keutschite (AgCu$_{2}$AsS$_{4}$) was studied in HSE, where its mean atomic volume equals 20 Å3/atom.
Within r2SCAN+rVV10, tin sesquiselenide [Pnma, No. 62] is found to have a bulk elastic modulus of 28 GPa.